DFT results

HSE06 run on Mg2Si0.743Sn0.257 (space group Fm-3m), random alloy finished: theoretical E_gap = 0.51 eV